DFT results

crystal & space group & system & measured & method & remark & surface energy σ [J m⁻²] \\
\hline
Mg1 P2 Si1 & Pna2$_{1}$ & (0 1 0) slab, 8.1 Å film & - & PET-OMAD-S (machine-learned potential) & - & 0.78 \\
La2ScInO6 & P21/c & (010) surface, 5.9 Å film & - & WC & doubtful: it includes the strain energy of another functional's geometry & 1.20 \\
β-FeB & - & (0 0 1) slab, 8.0 Å film & - & LDA & doubtful: it includes the strain energy of another functional's geometry & 3.51 \\
Co1 Mn1 Ni1 & P3m1 & (11$\bar{2}$0) slab, 4.9 Å film & - & GGA-PBEsol & doubtful & 2.73 \\
CsCl-type SiCo & - & (1 1 0) slab, 5.9 Å film & - & GGA-PBEsol & doubtful: it includes the strain energy of another functional's geometry & 1.30 \\
Cd1 Pb1 S2 & R$\bar{3}$m & (10$\bar{1}$0) slab, 6.9 Å film & - & PBE+D3(BJ) & doubtful: it includes the strain energy of another functional's geometry & 0.70 \\
La3 Lu1 O6 & Cm & (0 1 0) slab, 7.7 Å film & - & LDA & - & 1.16 \\
ordered Ga$_{0.4}$Al$_{0.6}$P$_{0.4}$As$_{0.6}$ & R3m & (11$\bar{2}$0) slab, 5.9 Å film & - & GGA-PBE & doubtful: it includes the strain energy of another functional's geometry & 0.76 \\
Cu1 Ir1 & R$\bar{3}$m & (11$\bar{2}$0) slab, 4.0 Å film & - & vdW-DF-cx & - & 3.13 \\
MnP-type PdGe & - & (0 1 0) slab, 3.5 Å film & - & r²SCAN & - & 1.01 \\
hcp Au & P63/mmc & (10-10) surface, 5.0 Å film & Au (Fm-3m): mean surface energy = 1.35 J/m² (solid-vapor interface) & EAM (force field) & - & 1.21 \\
half-Heusler MgCuSn & - & (1 1 0) slab, 8.8 Å film & - & GGA-PBE & - & 0.87 \\